Simulation summary

Ti2ZrO6 [#1]; r²SCAN+U; incompressibility 180 GPa
MoNa3O4 [#31]; r²SCAN+U+rVV10; incompressibility 43 GPa
Pd3W [#139]; r2SCAN meta-GGA; incompressibility 250 GPa
ScRuGe [P-62m]; r2SCAN meta-GGA; incompressibility 160 GPa
Ra5YO6 [C2/m]; r2SCAN meta-GGA; incompressibility 70 GPa
Cu2KS3 [#63]; r2SCAN meta-GGA; incompressibility 33 GPa
Sn3SrSe4 [#6]; r²SCAN+rVV10; incompressibility 33 GPa
PtMg2Si [#194]; r2SCAN meta-GGA; incompressibility 109 GPa
Pb4SeS3 [R-3m]; r2SCAN meta-GGA; incompressibility 56 GPa
Ta3ZrLaO11 [#5]; r²SCAN+rVV10; incompressibility 177 GPa
Sr3Li4Si2N6 [#12]; r²SCAN+rVV10; incompressibility 101 GPa
Ga3Ni2Nd3 [#63]; r2SCAN meta-GGA; incompressibility 74 GPa
ZnRu2Nb [#123]; r2SCAN meta-GGA; incompressibility 232 GPa
SOF2 [#14]; r²SCAN+rVV10; incompressibility 11 GPa
Pt4Au5 [I4/mmm]; r2SCAN meta-GGA; incompressibility 202 GPa
Nb3As [#86]; r²SCAN+rVV10; incompressibility 196 GPa